Sr2TeSe5 in Cmm2, No. 35 / HSE06 hybrid DFT / calculated band gap 1.8 eV
Ca2GaAl2 in C2/m, neutral Al vacancy (4-fold site), 30-atom cell / PBEsol+D3 / electronic density of states near the Fermi level (within about 0.4 eV) 0.527 states/eV per atom
YRh2Sn in I4/mmm, No. 139, (100) surface plane, 6.7 Å thin film / r2SCAN meta-GGA / E_surf 1.3 J/m²
Hf5Ge3 in P63/mcm, No. 193, point defect W_Hf (8-fold site), substitution level 1/20 / SG4 (remark: doubtful: it includes the strain energy of another functional's geometry) / energy of substitution 1.0 eV
cubic potassium bismuthide, point defect V_Bi^{0}, cell size N_atoms = 32 / r2SCAN meta-GGA / mean radial displacement of the defect's first coordination shell (positive outward) -0.037 Å / largest displacement magnitude among host-lattice atoms 0.312 Å
LaZr8 in I4/mmm, No. 139, point defect He_i^{0}, cell size N_atoms = 27 / BEEF-vdW / electronic density of states near the Fermi level (within about 0.4 eV) 1.339 states/eV per atom
Pd5Au in Cmmm, No. 65, (100) surface plane, 7.8 Å thin film / DFT (PBEsol) / electronic density of states near the Fermi level (within about 0.2 eV) 1.851 states/eV per atom
Ge3Si in Cm, No. 8, point defect V_Ge^{0} (site 2 of 12), cell size N_atoms = 64 / DFT (PBEsol) / calculated highest occupied to lowest unoccupied eigenvalue gap 0.000 eV
MoFePtNi in I-4m2, No. 119, (100) surface plane, 3.6 Å thin film / MACE-MPA-0 (machine-learned potential) / E_surf 2.2 J/m²
Ti4CrCN4 in R-3m, No. 166, point defect V_N^{0} (next to 3 Cr and 3 Ti), 40-atom supercell, elemental reference states / r2SCAN meta-GGA / formation enthalpy 2.6 eV
SrRh2SiAs in I4mm, No. 107 / r2SCAN meta-GGA / mean atomic volume 18 Å³ per atom
Nb4W3 in R-3m, No. 166, (0001) surface plane, 6.5 Å thin film / DFT (PBEsol) / electron work function 4.2 eV
Cs4NiO4 in C2/m, No. 12 / DFT-LDA (remark: doubtful: it includes the strain energy of another functional's geometry) / heat of formation -1.5 eV/atom
CaAuBiSe3 in P21/m, No. 11, (100) surface plane, 15.1 Å thin film / DFT-LDA (remark: doubtful: it includes the strain energy of another functional's geometry) / E_surf 0.6 J/m²
RbMoPO5Cl in P4/nmm, (100) surface, 9.7 Å film / HSE06 hybrid DFT / electron affinity χ 4.0 eV
Au7Sb3 in P-1, No. 2, point defect V_Au^{0} (site 1 of 4), 30-atom cell, Au-rich growth conditions / r2SCAN meta-GGA / formation enthalpy -0.2 eV
GaSiO3 in P-31m, No. 162 / MACE-MPA-0+D3(BJ) (machine-learned potential) / mean atomic volume 12 Å³ per atom
Sr2Zn3Al in P-6m2, No. 187 / AM05 / calculated band gap 0.0 eV
ZrCoGa2 in Cmcm, No. 63, (010) surface plane, 9.4 Å thin film / DFT (PBEsol) / electron work function 3.7 eV
In3Ga3P2As4 in P3m1, No. 156, point defect Hg_In (next to 4 P), substitution level 1/9 / DFT-LDA (remark: doubtful: it includes the strain energy of another functional's geometry) / energy of substitution 1.1 eV
AgSbSe in Pnma, No. 62, (010) surface plane, 6.4 Å thin film / DFT (PBEsol) / E_surf 0.3 J/m²
Sn2PtS5Se, point defect V_Sn^{0} (next to 5 S and 1 Se) in a sheet, cell size N_atoms = 27 / DFT-LDA / electron affinity χ 5.7 eV
V3Mo2Ru in Cmmm, No. 65 / r2SCAN meta-GGA / lattice parameter a 4.289 Å / b-axis lattice constant 12.87 Å / cell parameter along the c axis 6.071 Å / mass per unit volume 8.837 g/cm^3 / average nearest-neighbor distance 2.615 Å / min. internuclear distance 2.609 Å
BaCaGa in P4/nmm, No. 129, (101) surface plane, 17.2 Å thin film / DFT (PBEsol) / electron work function 2.4 eV